DFT results

Ca5(BO3)3F (Cm) | DFT (r2SCAN) | effective mass of electrons: 0.62 mₑ
NH4WCl6 (C2/c) | r2SCAN+U+rVV10 | effective mass of electrons: 4.00 mₑ
Cd3ZnO4 (Pmn21) | DFT (r2SCAN) | effective mass of electrons: 0.09 mₑ
La2H2I3Cl (P3m1) | r2SCAN+rVV10 | effective mass of electrons: 1.90 mₑ